DFT results

* ordered GaAs$_{0.25}$Sb$_{0.75}$ (R3m): MACE-MPA-0 (machine-learned potential) E$_{form}$ -0.19 eV/atom
* FeIn$_2$PdTi$_2$Zn$_2$ (P-4m2): PET-OMat-S (machine-learned potential) E$_{form}$ -0.20 eV/atom